First-principles data

At the optPBE-vdW level, a neutral tungsten-on-titanium antisite defect (WTi) (site 3 of 4) in titanium tungsten aluminum carbide Ti₄WAl₂C₃ (space group R3m) (pure-element reservoirs, 40-atom supercell) (remark: doubtful: it includes the strain energy of another functional's geometry) shows a defect formation energy of 0.8 eV.
According to MACE-MPA-0 (machine-learned potential), a neutral zinc-site vacancy (VZn) (site 4 of 6) in CdZn₃S₃Te (space group P3m1) (pure-element reservoirs, 48-atom supercell) has a defect formation energy of 3.2 eV.
According to r²SCAN+rVV10, a neutral yttrium-site vacancy (VY) in Y-Rh-Cu compound Y₂Rh₃Cu (space group R3̄m) (pure-element reservoirs, 24-atom supercell) has a defect formation energy of 2.2 eV.
According to PET-MAD-S 1.6 (machine-learned potential), a neutral Mg vacancy (next to 2 Hf and 10 Mg) in CaMg14Hf (space group P-6m2) (32-atom cell, from the pure elements) has a defect formation energy of 1.4 eV.
According to SevenNet-0 (machine-learned potential), a neutral lithium-site vacancy (VLi) (site 3 of 3) in lithium uranium sulfide Li₂US₃ (space group C2/m) (pure-element reservoirs, 36-atom supercell) has a defect formation energy of 1.7 eV.
At the PET-OMat-S (machine-learned potential) level, a neutral Pb vacancy (next to 2 Se and 4 Te) in Pb7S2Se2Te3 (space group P-1) (28-atom cell, from the pure elements) shows a defect formation energy of 1.7 eV.
According to MACE-MPA-0 (machine-learned potential), a neutral H interstitial in CaNi4Al8 (space group C2/m) (26-atom cell, from the pure elements) has a defect formation energy of 0.2 eV.
At the PBEsol level, a neutral H interstitial in HfNi6Si4 (space group P-6m2) (33-atom cell, from the pure elements) shows a defect formation energy of 0.5 eV.
According to PET-MAD-S 1.6 (machine-learned potential), a neutral gold-site vacancy (VAu) in Ca-Pd-Au-Ag compound Ca₄PdAu₂Ag (space group R3̄m) (pure-element reservoirs, 32-atom supercell) has a defect formation energy of 1.7 eV.
According to r2SCAN, neutral lithium at an interstitial site (Liᵢ) in scandium iridium indium oxide Sc₂IrInO₈ (space group Cmmm) (pure-element reservoirs, 24-atom supercell) has a defect formation energy of -3.3 eV.
According to r2SCAN, neutral interstitial tantalum (Taᵢ) in titanium tantalum vanadium carbide TiTa₂VC₃ (space group R3m) (pure-element reservoirs, 28-atom supercell) has a defect formation energy of 5.3 eV.
At the PET-OMat-S (machine-learned potential) level, a neutral molybdenum-on-ruthenium antisite defect (MoRu) (8-fold site) in Mo-Ru-Cu-Al compound Mo₂Ru₄CuAl (space group R3̄m) (pure-element reservoirs, 32-atom supercell) shows a defect formation energy of 0.7 eV.
At the PET-OMat-S (machine-learned potential) level, a neutral Se interstitial in Hg2SeTe (space group R3m) (32-atom cell, from the pure elements) shows a defect formation energy of 0.9 eV.
At the HSE06 level, neutral copper at an interstitial site (Cuᵢ) in ordered Sn₀.₀₆₂₅Ge₀.₈₇₅Si₀.₀₆₂₅ (space group R3m) (pure-element reservoirs, 48-atom supercell) shows a defect formation energy of 1.8 eV.
According to PBEsol, neutral interstitial oxygen (Oᵢ) in yttrium copper oxide YCu₃O₄ (space group Pm3̄n) (pure-element reservoirs, 32-atom supercell) has a defect formation energy of 1.3 eV.
According to r²SCAN+SOC, a neutral Al vacancy (site 2 of 2) in CaAg6Al6 (space group C2/m) (26-atom cell, from the pure elements) (remark: doubtful: it includes the strain energy of another functional's geometry) has a defect formation energy of 0.6 eV.
At the optB86b-vdW level, a neutral gallium-on-magnesium antisite defect (GaMg) (13-fold site) in Mg-Cu-Ga compound Mg₆CuGa₂ (space group P6̄2m) (pure-element reservoirs, 27-atom supercell) (remark: doubtful: it includes the strain energy of another functional's geometry) shows a defect formation energy of 0.2 eV.
At the PBEsol level, a neutral Zr vacancy in ZrWN (space group P4/nmm) (24-atom cell, from the pure elements) shows a defect formation energy of 2.5 eV.
According to r²SCAN+rVV10, a neutral cobalt-site vacancy (VCo) in Co-Ni-Cu compound CoNi₃Cu₄ (space group P4mm) (pure-element reservoirs, 32-atom supercell) (remark: doubtful: it includes the strain energy of another functional's geometry) has a defect formation energy of 1.5 eV.
At the r²SCAN+rVV10 level, a neutral rubidium-site vacancy (VRb) in RbTlClBr (space group P4/mmm) (pure-element reservoirs, 32-atom supercell) shows a defect formation energy of 4.6 eV.
At the BEEF-vdW level, a neutral Ca-on-Ta antisite (site 2 of 2) in Ca3TaO6 (space group R-3) (40-atom cell, from the pure elements) (remark: doubtful: it includes the strain energy of another functional's geometry) shows a defect formation energy of 9.5 eV.
According to PET-MAD-S 1.6 (machine-learned potential), a neutral hafnium-site vacancy (VHf) (next to 6 C) in Hf₃Zr₃C₄N₂ (space group P3̄m1) (pure-element reservoirs, 36-atom supercell) has a defect formation energy of 8.0 eV.
At the MACE-MPA-0 (machine-learned potential) level, a neutral S vacancy in Sc2MnS4 (space group Fd-3m) (28-atom cell, from the pure elements) (remark: not the ground state) shows a defect formation energy of 3.6 eV.
According to HSE06, a neutral Y-on-Na antisite (site 1 of 2) in Na2YScSe4 (space group P2/m) (32-atom cell, from the pure elements) (remark: doubtful: it includes the strain energy of another functional's geometry) has a defect formation energy of 0.2 eV.